| Compound | Case | Method | Remark | Result |
|---|---|---|---|---|
| low-cristobalite SiO₂(101) with 4.9 single silanol groups per square nanometre | reaction O-Mg(C5H5)* + H2O + H2O → O-Mg(OH)* + CpH + H2O (co-reactant's ligand exchange; following O-H* + MgCp2 → O-Mg(C5H5)* + CpH; the grafted Mg is bonded to one O and one OH of the surface), 1.63 nm² cell | rev-vdW-DF2//r2SCAN+rVV10 | r2SCAN+rVV10 missed its lab check on barriers | ΔE‡ (from the adsorbed state) 1.02 eV; transition-state energy relative to the separated reactants -0.83 eV; reverse barrier from the adsorbed products 0.82 eV; E_a,overall incl. desorption (largest energy increase from any state to a later one) 1.65 eV |
| H-terminated Si(100)-(2×1), one H per dimer atom | etch step (*Ge)(*Si)(*SiH)SiH + HCl(g) → (*Ge)(*SiH)SiHCl + *SiH (HCl breaking the Si-Si back bond; Ge in place of one of the site's Si neighbours), 1.18 nm² cell | HSE06-D3(BJ)//r2SCAN+rVV10 | r2SCAN+rVV10 missed its lab check on barriers; a higher saddle may lie on the way; other bonds change too | barrier height measured from the adsorbed state 1.67 eV; transition-state energy relative to the separated reactants 1.45 eV; E_a,rev 1.67 eV; effective barrier, defined as the largest rise from any state to a later state 1.67 eV |